crystal; space group; case; method; remark; result; lab value
Ba₂SrHg₃; P3̄m1; -; PET-OMAD-S (machine-learned potential); -; "G_Hill 14.85 GPa; E_Hill 37.78 GPa; highest zone-center phonon frequency of the computed cell 92.25 cm⁻¹; mixing enthalpy with respect to Pm3̄m SrHg and Pm3̄m BaHg 7.924 meV/atom; VRH Poisson's ratio 0.272; longitudinal wave speed c_L in a polycrystal 2.420 km s⁻¹"; -
In₂ScN₃; P3̄m1; -; DFT-PBE; doubtful; "average electronic part of the relative permittivity 9.796; directionally averaged long-wavelength refractive index 3.130"; -
gamma-MoC; P-6m2; +1.5% uniaxial strain along [11-20]; DFT-r2SCAN; -; average volume per atom 10 Å³/atom; -
geikielite (MgTiO3); R-3; -; DFT-PBEsol; -; "lowest optical-branch frequency at the BZ center (negative for an imaginary mode) 223.8 cm⁻¹; Tr(κ_L)/3 at room temperature 11.15 W m-1 K-1; phonon thermal conductivity perpendicular to the c-axis at room temperature 11.47 W m-1 K-1; c-axis κ_lat at room temperature 10.49 W m-1 K-1; isotopically pure lattice thermal conductivity κ_pure at room temperature, averaged over x, y and z 11.25 W m-1 K-1"; thermal conductivity 7.53 W/(m K) (commercial dielectric ceramic grade), thermal conductivity 6.7 W/(m K) (ceramic, 298 K, 1.7% porosity)